Calculations on Ti4WC4N (C2/m) with r2SCAN yield an E_form of -1.02 eV per atom.
With r2SCAN, we obtain for molybdenum iron silicide (MoFeSi) (F-43m) an E_form of -0.22 eV per atom.
Calculations on lithium borocarbide (LiBC) (I4/mcm) with r2SCAN+rVV10 yield an E_form of -0.12 eV per atom.
Calculations on Hf5In2B8 (P-6m2) with r2SCAN yield an E_form of -0.88 eV per atom.